First-principles data

We ran PBEsol+D3(BJ) on ordered MgSi₀.₅Ge₀.₅P₀.₅As₁.₅ [P1] (remark: doubtful: it includes the strain energy of another functional's geometry) and found that its enthalpy of mixing ΔH_mix from the C2 end members Mg₂Si₂PAs₃ and Mg₂Ge₂PAs₃ is -0.507 meV atom⁻¹.